r2SCAN+rVV10 predicts that a freestanding (101)-oriented tetragonal ZrO₂ (P42/nmc) thin film with a thickness of 5 cation layers (indexed on a 3.6 × 3.6 × 5.2 Å cell, with 1 HF taken up on each face per 45 Å² cell) (remark: not checked against measurements) has a surface stress along the 7.19 Å cell edge (tensile positive) of 2.16 N/m, a surface stress ⊥ 7.19 Å cell edge (+ tensile, − compressive) of 3.11 N/m and a magnitude of the surface shear stress along the 7.19 Å cell edge of 0.96 N/m.